Calculated properties

Calculations on the CH2CO/Mo(110) adsorption system with detailed balance with unit sticking on optB88-vdW//rev-vdW-DF2 (remark: the same calculation in rev-vdW-DF2 missed its lab check on binding energies) yield a log₁₀ of the desorption rate coefficient in s⁻¹ at 200 °C of -11.2, a log₁₀ of the desorption rate coefficient in s⁻¹ at 300 °C of -6.2 and a log₁₀ of the desorption rate coefficient in s⁻¹ at 400 °C of -2.6.
With r²SCAN+rVV10, we obtain for an adatom of Ni on free-standing monolayer PdSe2 (pentagonal) (remark: the carrier is lower when delocalised; such values missed their lab check) a (+/0) charge transition level above the VBM of -0.45 eV, a (+/0) charge transition level below the CBM of 2.06 eV and a CTL (+1/0) w.r.t. vacuum of -6.06 eV.
Calculations on a Pd substitutional on Y (Pd_{Y}) in C-type yttrium(III) oxide (on the 8a site with 6 O neighbours at a mean 2.28 Å) with r²SCAN with HSE06 band edges (remark: less sure for a partly filled d or f shell; a charge may not be stable; the host's gap may be too narrow) yield a (-/2-) charge transition level above the VBM of 3.98 eV, a (-/2-) charge transition level below the CBM of 1.67 eV, a (2-/3-) charge transition level above the VBM of 4.08 eV and a (2-/3-) charge transition level below the CBM of 1.57 eV.
With r²SCAN with semicore states, we obtain for a Zn atom (bonded to 4 O at 2.00 to 2.07 Å) in amorphous In-Ga-Zn oxide (In:Ga:Zn = 1:1:4) (defect-free, quenched sample 1) (remark: such values missed their lab check; a learned potential made the glass) a C_Q (e²qQ/h) of ⁶⁷Zn of 17.3 MHz.
Calculations on the nearest metal to an H on metal at an O vacancy holding two H (charge +2) in a-InGaZnO (In:Ga:Zn = 1:3:2) with HSE06 ΔSCF on r²SCAN geometries (remark: not checked against measurements; a learned potential made the glass; without the cell's charged background, about 0.2 eV higher per unit of positive charge; some sites include a lasting rearrangement of the glass) yield a Ga 2p core-level shift (CLS) averaged over 6 Ga sites and referenced to the mean Ga binding energy in the defect-free film of 0.45 eV, a Ga 2p BE shift vs. the defect-free film's Ga mean (lowest of 6 Ga sites) of -0.21 eV and a Ga 2p core-level binding energy shift relative to the Ga average in the defect-free film (maximum over 6 sites where the atom is Ga) of 0.90 eV.
With transition-state theory on ωB97M-V//r²SCAN+rVV10, we obtain for bis(cyclopentadienyl)dimethylhafnium adsorbed on a full inhibitor layer of acetic acid (bound by AcOH + NH2* → C2H3O2* + NH3; 4.3 per nm²), less one molecule per cell, on a-Si3N4 with 4.3 NH2/nm² and 4.3 NH/nm² (1.16 nm² cell, gas at 10 Pa) (remark: not checked against measurements; one patch of a glass that a learned potential made; the slab has a lower form; with estimated vibrations) a log10 of the equilibrium site occupancy (fraction of sites) by the intact molecule at 250 °C, neglecting reactions of -4.6.
Calculations on the gas-phase dissociation BEtCl → BEt + Cl with r²SCAN-D4//ωB97X-D3(BJ) (remark: not checked against measurements) yield a bond dissociation energy D_0 of 4.58 eV.
With CCSD(T)//ωB97X-D3(BJ), we obtain for the gas-phase dissociative ionization e⁻ + PH(tBu) → P(tBu)⁺ (rearranged) + H + 2 e⁻ (remark: not checked against measurements) a thermodynamic threshold energy at 0 K of 10.56 eV.
With DFT (r2SCAN), we obtain for O-site vacancy in 5:1 Ga:Zn amorphous oxide (cation atomic ratio) (mean over O sites bonded to 1 Ga + 2 Zn) (remark: a learned potential made the glass; not checked against measurements) an E − ⟨E⟩ over O sites at q = +2 of -0.41 eV.
Calculations on substitutional F at the O site in amorphous In2O3 (at an O site originally bonded to In at 2.17 Å, In at 2.18 Å, In at 2.29 Å, In at 2.37 Å) with HISS (remark: a learned potential made the glass; not checked against measurements; one site in one model) yield a reaction energy for filling the oxygen vacancy with ½F2 (charge state +2 → +1, Fermi level at the CBM, negative if favorable) of -4.30 eV.
Calculations on Si-terminated hexagonal MoSi2(10-11) with one Mo atom 1.7 Å below the surface replaced by N (N relaxes off the site) with RPBE on rescaled rev-vdW-DF2 geometries (remark: the same calculation in rev-vdW-DF2 missed its lab check on pure metals; metastable, as a structure with a displaced host atom lies lower) yield a substitution energy of N for Mo (N referenced to gas-phase NH3 minus 3/2 H2, Mo to solid Mo) of 3.00 eV and an energy of segregation from the corresponding site 4.6 Å deep to this site (negative if favorable) of -1.80 eV.
With PBE0-D3(BJ)//ωB97X-D3(BJ), we obtain for the gas-phase dissociative electron attachment e⁻ + Ga(allyl)2 → Ga(allyl)⁻ (rearranged) + allyl (remark: not checked against measurements) a thermodynamic threshold energy at 0 K of 0.52 eV.